1. InAl$_3$As$_3$Sb(11-20) surface (P3m1), film thickness 8.3 Å: DFT-LDA E$_{vac}$ − E$_{VBM}$ 5.25 eV